(0001) YGaTe surface (No. 164); DFT-r2SCAN; electron work function 5.7 eV